LaAsS (space group Pnma) / r2SCAN+rVV10 / bulk elastic modulus: 79 GPa
Ga15AlSn7SiO40 (space group Pm) / r2SCANh / theoretical energy gap: 3.96 eV
Na₃Mo₈N₁₂ (space group C2/m) / r2SCAN / net magnetization: 0.00 μ_B/atom
(H3O)NO3 (space group R3) / r2SCAN+rVV10 / self-trapping energy E_ST of a hole: 1.73 eV / energy of the self-trapped hole level above the valence band maximum: 3.72 eV
Be2GeSiN4 (space group I-42m) / r2SCAN / volume: 8.8 Å3/atom
Ca₅Cu₂Ga₂As₄S₂ (space group R-3m) / r2SCAN+rVV10 / density: 4.26 g/cm³ / energy above the lowest-energy combination of other phases: 12 meV/atom / cohesive energy per atom: 4.21 eV atom⁻¹
K2V2Mo2SiO12 (space group P212121) / HSE06 / theoretical E_g^dir: 2.14 eV / theoretical energy gap including spin-orbit interaction: 2.14 eV
TaNb₂N₃(20-23) (space group P-6m2) / r2SCAN / γ_surf: 3.05 J m-2
orthorhombic NiGe (space group Pnma) / r2SCAN / density: 8.20 g/cm³ / energy above the lowest-energy combination of other phases: -38 meV/atom / cohesive energy per atom: 4.52 eV atom⁻¹ / total density of states (TDOS) at E_F: 0.29 per eV per atom
Cu₂BeSiO₄(1 1 0) (space group I-42m) / r2SCAN+rVV10 / ionization energy: 5.07 eV
YTaBe2Si2 (space group P-3m1) / r2SCAN / average vacancy-set energy: 1.54 eV
Be₁₀Ge₃Te₁₆ (space group P-43n) / r2SCAN+rVV10 / bulk elastic modulus: 46 GPa